Task: estimate the AK13 result for high-temperature hexagonal BaAl2O4 (uniaxial ε_[0001] = +2.4%, ε_⊥ = 0).
Answer: effective mass of electrons 1.82 m_e

Task: estimate the revTPSS result for Cd3Hg2S4Se [I-4m2] (remark: doubtful: the gap is so narrow that the bands may be inverted).
Answer: effective mass of electrons 0.05 m_e

Task: estimate the DFT-r2SCAN result for YScN2 [C2/m] (remark: doubtful).
Answer: effective mass of electrons 0.23 m_e

Q: What does DFT (LDA) give for ordered Mg0.5Zn0.5CN2 [R-3m]?
A: The effective mass of electrons is 0.83 m_e.